At the G0W0@r2SCAN level, Ge3Si3As (Pnma, no. 62) (start: r²SCAN) shows a lifetime of electrons at 2 eV by G0W0 of 4.9 fs, an inelastic mean free path of electrons at 2 eV by G0W0 of 2.6 nm, a lifetime of holes at 2 eV by G0W0 of 20.7 fs, an inelastic mean free path of holes at 2 eV by G0W0 of 11.5 nm and an inelastic mean free path of electrons at 5 eV by G0W0 of 1.4 nm.
According to r²SCAN, V2WO8 (Pmmn, no. 59) has an electronic permittivity of 5.55.
At the an independent-particle absorption spectrum (r2SCAN, shifted to G0W0's gap) level, Mg2ScAsSe2 (P3m1) shows a calculated height of the onset of absorption above the band gap of 0.93 eV, a birefringence at 589 nm of 0.270 and a refractive index at 589 nm of 3.08.
According to HSE06+D3, RbZnInAs2 (Pnma, no. 62) has a volume of 24.7 Å³/atom.
According to HSE06+D3, MgIn4Se6 (P-3m1, no. 164) has a calculated least direct gap of 1.32 eV, a density of 5.40 g/cm³ and an energy above competing phases of 4 meV/atom.
At the r2SCAN+U level, Tl2NiMnO6 (R3, no. 146) shows a density-of-states mass of the electrons of 0.21 mₑ, a density-of-states mass of the holes of 2.69 mₑ, an electrons' least distance to the next band, among the states near their edge of 1.42 eV, an electron mass in the lightest direction of 0.33 mₑ, an electron mass in the heaviest direction of 0.36 mₑ and a distance from the electrons' edge to the other spin's of 0.07 eV.
At the r²SCAN level, Li2IrAg (Fm-3m) shows a volume of 13.1 Å³/atom.
At the r²SCAN level, LiB2C2 (Pnnm) shows a density of 1.95 g/cm³, an energy above competing phases of 216 meV/atom, a cohesive energy of 5.92 eV/atom and a states at Fermi level of 0.23 per eV per atom.
According to r²SCAN, Y3Sc4Se8 (R-3m, no. 166) has a formation energy of -1.99 eV/atom.
According to r2SCAN+rVV10, MgGe3Te4 (R-3m, no. 166) has a density of 5.93 g/cm³, an energy above competing phases of 65 meV/atom and a cohesive energy of 3.25 eV/atom.
According to r2SCAN, with independent particles, WNiB (P-62m, no. 189) has a film's extinction coefficient k at 365 nm of 2.89 and a film's refractive index n at 365 nm of 3.21.
At the HSE06 level, Ca3Mg3Al4C4O4 (R-3m, no. 166) shows a calculated band gap of 2.76 eV.
At the r²SCAN level, V2N (P42/mnm, no. 136) shows a density of 6.07 g/cm³, an energy above competing phases of 92 meV/atom, a cohesive energy of 5.71 eV/atom and a states at Fermi level of 0.86 per eV per atom. When V2N (P-31m) is measured, the density is 5.99 g/cm³.
According to r2SCAN+rVV10, NaPrSnSe3(0001) (P3m1, no. 156) has a surface energy of 0.37 J/m2.
According to HSE06, KGdS2 (R-3m, no. 166) (remark: the magnetic order is undecided) has a net magnetic moment of 0.00 μB/atom.
According to HSE06, Ge3O3N2 (Cmc21, no. 36) has a calculated least direct gap of 4.31 eV.